First-principles data

[HSE06] InBNP in Pmc21 (remark: doubtful: it includes the strain energy of another functional's geometry): E_f = -0.10 eV per atom
[PBEsol] ScAsO4 in I41/a: E_f = -2.32 eV per atom
[PBEsol+D3(BJ)] BaHgPH in P4/nmm (remark: doubtful: it includes the strain energy of another functional's geometry): E_f = -0.52 eV per atom
[SevenNet-l3i5 (machine-learned potential)] CrAu3 in Pm-3m: E_f = 0.09 eV per atom
[rev-vdW-DF2] ordered Cd0.8Zn0.2Te in I-4m2: E_f = -0.38 eV per atom
[r²SCAN+SOC] CuSbTe2 in Pnma (remark: doubtful: it includes the strain energy of another functional's geometry): E_f = -0.09 eV per atom
[r²SCAN+rVV10] ZrMoCo4 in F-43m (remark: doubtful: a missing or small moment may come from starting with too little spin, or none): E_f = 0.09 eV per atom
[PBEsol] Ba2ScLiO4 in P4/mmm: E_f = -2.79 eV per atom